Simulation summary

At the HSE06 level, a neutral Ti monovacancy (site 1 of 3) in Ti$_5$Al$_2$N$_3$ [R$\bar{3}$m] (cell size N$_{atoms}$ = 40) shows a near-Fermi-level density of states (DOS, window half-width ≈ 0.4 eV) of 0.334 states/eV per atom.
According to OFR2, SrMg$_2$Pt [R3m] has a near-Fermi-level density of states (DOS, window half-width ≈ 0.4 eV) of 0.575 states/eV per atom.
At the PBEsol level, VRh$_3$ [Pm$\bar{3}$m] shows a near-Fermi-level density of states (DOS, window half-width ≈ 0.4 eV) of 0.731 states/eV per atom.
At the PBEsol level, Nb$_6$Ag$_3$Hg [Amm2] shows a near-Fermi-level density of states (DOS, window half-width ≈ 0.4 eV) of 0.599 states/eV per atom, a G$_H$ of 60.83 GPa, a Young's modulus E in the Hill approximation of 162.0 GPa, a highest Γ-point phonon frequency of the simulation cell of 244.1 1/cm, a mixing energy relative to Nb$_3$Ag$_2$ and Nb$_3$Hg$_2$ in the I4/mmm structure of -18.83 meV per atom and a VRH Poisson's ratio of 0.331.